1. Si3PON5 (#1): first-order quasi-harmonic phonons in HSE06 (with r²SCAN's k-mesh correction) HSE06 share of the thermal expansion from γ > 0 modes offset by γ < 0 modes at room temperature 30 %, lattice thermal expansion coefficient (1/a)(da/dT) at room temperature using HSE06 0.2 ppm/°C, HSE06 linear thermal expansivity parallel to b at room temperature 0.2 ppm/°C, c-axis CTE (HSE06, 300 K) 1.7 ppm/°C, minimum linear thermal expansion coefficient over all directions at room temperature (HSE06) -0.5 ppm/°C, largest principal thermal expansion coefficient α_max (HSE06, 300 K) 2.2 ppm/°C